Calculated properties

[AM05] CsAcOSe (space group R3m, rhombohedral): hole mass (harmonic mean over directions) = 0.999 m_e
[DFT-LDA] Rb₂LuGaBr₅Cl (space group P1, triclinic) (remark: doubtful): hole mass (harmonic mean over directions) = 0.725 m_e
[DFT (r2SCAN)] CuIn4AlSe8 (space group P-42m) (remark: doubtful): hole mass (harmonic mean over directions) = 1.627 m_e
[BLYP] RbMgAs (space group P4/nmm, tetragonal) (remark: doubtful): hole mass (harmonic mean over directions) = 0.657 m_e
[DFT (PBEsol)] KLaPbF₆ (space group P3, trigonal): hole mass (harmonic mean over directions) = 2.523 m_e, shear modulus (Hill average) = 24.75 GPa, Young's modulus (Hill average) = 64.88 GPa, elastic constant C11 = 90.99 GPa, elastic constant C12 = 48.35 GPa
[DFT (r2SCAN)] ordered Ga₀.₆Al₀.₄P₀.₆As₀.₄ (space group R3m, rhombohedral): hole mass (harmonic mean over directions) = 0.246 m_e
[r2SCAN+D4] Cs₂SI₄ (space group I4/mmm, tetragonal) (remark: doubtful): hole mass (harmonic mean over directions) = 5.657 m_e
[DFT (PBEsol)] ordered In₀.₆₂₅Al₀.₃₇₅P (space group Cm, monoclinic): hole mass (harmonic mean over directions) = 0.239 m_e, shear modulus (Hill average) = 36.54 GPa, Young's modulus (Hill average) = 94.05 GPa, Poisson's ratio (Hill average) = 0.287, Vickers hardness (empirical estimate) = 5.517 GPa
[LDA (VWN)] YCuOS (space group P4/nmm, tetragonal): hole mass (harmonic mean over directions) = 0.721 m_e
[PBEsol+D3(BJ)] CsMg₄As₃ (space group P4/mmm, tetragonal): hole mass (harmonic mean over directions) = 0.405 m_e, shear modulus (Hill average) = 24.48 GPa, Young's modulus (Hill average) = 58.99 GPa, elastic constant C11 = 86.48 GPa, elastic constant C12 = 17.55 GPa
[DFT (PBEsol)] ordered PbMgS₁.₅Se₀.₅ (space group R3̄m, rhombohedral) (remark: doubtful: the gap is so narrow that the bands may be inverted): hole mass (harmonic mean over directions) = 0.292 m_e
[DFT (r2SCAN)] NaBr3 (space group P-1) (remark: doubtful): hole mass (harmonic mean over directions) = 2.603 m_e
[r2SCAN+D3(BJ)] BiSbO₃ (space group Pna2₁, orthorhombic): hole mass (harmonic mean over directions) = 1.250 m_e
[DFT-LDA] InAl₅P₆ (space group C222, orthorhombic): hole mass (harmonic mean over directions) = 0.357 m_e
[DFT-LDA] MgHfF₆ (space group Fm3̄m, cubic) (remark: doubtful): hole mass (harmonic mean over directions) = 3.307 m_e
[r2SCAN+D3(BJ)-ATM] LaYPd₂O₅ (space group Pm, monoclinic) (remark: doubtful): hole mass (harmonic mean over directions) = 4.173 m_e